First-principles data

With r2SCAN+U, we obtain for CoFe8O16Zn3 (P-4m2) (at 600 K) a median mean free path of heat-carrying phonons of 84 nm, a median phonon group velocity (heat-carrying modes) of 3.7 km s⁻¹ and a median relaxation time τ of the heat carriers of 16 ps.

Calculations on electrons as charge carriers in CuS2SrTeY (Cmcm) with HSE06 + SOC yield a S (300 K, doping 1e+18 cm⁻³) of -465 uV/K, a S (300 K, doping 1e+19 cm⁻³) of -270 uV/K, a S (300 K, doping 1e+20 cm⁻³) of -101 uV/K and a S (300 K, doping 1e+21 cm⁻³) of -24 uV/K.

Calculations on Br9Hf2Rb (P2/c) with r2SCAN+rVV10 yield a root-mean-square displacement of bromine atoms along a at 298 K of 0.165 Å, an rms vibrational amplitude of Br in the b direction at 298 K of 0.171 Å and a r.m.s. amplitude of thermal vibration of Br along the c-axis at T = 298 K of 0.169 Å.

Calculations on hexagonal TlNiF3 (P63/mmc) (at 300 K) with r2SCAN+U yield a median mean free path of heat-carrying phonons of 17 nm, a median phonon group velocity (heat-carrying modes) of 1.7 km s⁻¹ and a median relaxation time τ of the heat carriers of 9.7 ps.